DFT results

otherwise chlorine-terminated Si(001)-2×1 surface, reaction GeH3Cl(g) → GeH3* + Cl* (dissociative adsorption) at the two atoms of one dimer (bare Si and bare Si), 2.36 nm² cell by r²SCAN+rVV10 -> zero-point energy correction to the activation barrier from the adsorbed state -0.02 eV, ΔZPE‡ relative to the separated reactants 0.01 eV, ZPE correction to the pre-reaction adsorption energy 0.03 eV, zero-point correction to the reaction energy (from the separated reactants to the product) 0.04 eV
the gas-phase reaction InCl2(OH) → InCl2 + OH by r²SCAN-D4//PBE0-D3(BJ) (remark: not checked against measurements) -> bond dissociation enthalpy (BDE) at 298 K 328.0 kJ mol⁻¹
H2O/2OH defect from one additional water molecule in reduced-density a-InGaZnO4 (4.75 g/cm³), at a site beside a void where it rests at charge 0 as two hydroxyls, with O bonded to Zn at 2.01 Å, In at 2.29 Å, In at 2.30 Å, and O bonded to Ga at 1.91 Å, In at 2.35 Å by HSE (remark: a learned potential made the glass; not checked against measurements, and a related check on crystals missed; one site in one model) -> reaction energy for dissociation of the molecule into two hydroxyls -0.62 eV
amorphous Al2O3 with 7.2 OH per nm², full inhibitor layer of (dimethylamino)dimethyl(3,3,3-trifluoropropyl)silane (bound by SiMe2(C2H4CF3)(NMe2) + H* → SiC5H10F3* + C2H7N), 1.11 nm² cell, 1.8 molecules per nm² by optB88-vdW//r²SCAN+rVV10 (remark: r2SCAN+rVV10 missed its lab check on layers' densities and losses; one patch of a glass that a learned potential made; the slab has a lower form) -> mean reaction energy, ΔE_rxn, per molecule -1.43 eV, reaction energy of putting back the most weakly held molecule -1.49 eV
monoclinic HfO2(001) between TaC(001) electrodes, O atom (bonded to 3 Hf at 2.06 to 2.14 Å; 5.4 Å into the monoclinic HfO2(001) from the electrode's outer plane) in a stack by r²SCAN (remark: one small model of the interface) -> oxygen net charge from Bader partitioning of the ground-state density -1.35 e, increase in electron population on the core-hole atom from states within about 1 eV of the Fermi energy 0.00
gas-phase reaction Ti(C5Me5)(OMe)3 → Ti(C5Me5)H(OMe)2 + HCHO by ωB97M-V//PBE0-D3(BJ) (remark: not checked against measurements) -> ΔH(298 K) of reaction 208.4 kJ mol⁻¹, Gibbs free energy of reaction at 298 K and 1 bar 161 kJ mol⁻¹, Gibbs free energy of reaction at 500 K and 1 bar 127 kJ mol⁻¹, Gibbs free energy of reaction at 700 K and 1 bar 94 kJ mol⁻¹
a shorted capacitor of polar (Pca21) Hf0.5Zr0.5O2 (001) between Ti-ended TiN(111) electrodes, 8 cation planes thick, ordered alloy, rock-salt TiN strained to fit the film, abrupt single-domain model, polarization counted from cubic fluorite, with Ti in place of all the outermost cations at its top interface, polarized away from the top interface, planes counted from the interface that the polarization points away from by r²SCAN+rVV10 (remark: not checked against measurements; the film became distorted at an interface) -> out-of-plane polar offset Δz(cation–anion) at cation plane 2 0.20 Å, out-of-plane polar offset Δz(cation–anion) at cation plane 3 0.24 Å, out-of-plane polar offset Δz(cation–anion) at cation plane 4 0.24 Å, out-of-plane polar offset Δz(cation–anion) at cation plane 5 0.24 Å, out-of-plane polar offset Δz(cation–anion) at cation plane 6 0.24 Å, out-of-plane polar offset Δz(cation–anion) at cation plane 7 0.16 Å
amorphous SiO2 with 1.4 × 10¹⁴ free OH groups/cm², etch step (*O)SiF3 + HF(g) → *OH + SiF4(g) (HF breaking the last Si-O back bond, with a neighbouring group of the surface as the proton's relay; once the site has reacted with 2 HF), at the Si that starts bonded to F at 1.56, F at 1.57, F at 1.58 and O at 1.59 Å, whose 1.59 Å bond breaks, 1.45 nm² cell by HSE06-D3(BJ)//r²SCAN+rVV10 with a CCSD(T) cluster correction (remark: r2SCAN+rVV10 missed its lab check on barriers; a lower path may exist; one patch of a glass that a learned potential made; one site of one small amorphous model; the surface is metastable, as it has a lower form) -> activation barrier relative to the adsorbed reactants 2.15 eV, transition-state energy relative to the separated reactants 1.75 eV, reverse activation barrier with respect to the adsorbed final state 1.98 eV
SrTiO3 with the perovskite structure, (111) film at 0% biaxial strain, space group P-1, pseudocubic axes a ≤ b ≤ c by DFT-LDA (remark: the same calculation in PBEsol on the r2SCAN+rVV10 structure missed its lab check) -> high-frequency dielectric constant along a 6.33, ε∞ along b 6.32, c-axis electronic dielectric constant 6.37
B + Mo system (two neutral atoms in free space), lowest electronic state found, relative to the separate atoms by scalar-relativistic LDA (remark: not checked against measurements) -> two-body interaction energy at 0.9 Å separation 53.88 eV, two-body interaction energy at 1 Å separation 30.65 eV, two-body interaction energy at 1.1 Å separation 16.85 eV, two-body interaction energy at 1.2 Å separation 8.514 eV, two-body interaction energy at 1.3 Å separation 3.049 eV, two-body interaction energy at 1.4 Å separation -0.204 eV
(Li, Hf)-codoped w-GaN with Li on 12.5% and Hf on 25% of cation sites, stress-free, one quasi-random Ga30Hf12Li6N48 cell, single domain by r²SCAN+rVV10 (remark: not checked against measurements) -> stiffness matrix element C11 259 GPa, stiffness matrix element C12 123 GPa, stiffness matrix element C13 109 GPa, stiffness matrix element C33 165 GPa, stiffness matrix element C44 77 GPa
reorganized amorphous Si3N4 surface with NH2 and NH terminations after HCl adsorption to a coverage of 6.9 nm⁻², reaction HCl(g) → HCl(surface, split or whole), 1.16 nm² cell by rev-vdW-DF2//r²SCAN+rVV10 (remark: not checked against measurements; a rebuilt layer, which a real surface needn't reach; its edge-sharing tetrahedra may be unusually reactive; one patch of a glass that a learned potential made) -> integral reaction energy at this coverage, averaged from zero coverage -1.30 eV, interval-averaged reaction energy (coverage from 5.2/nm² to the current coverage) -0.91 eV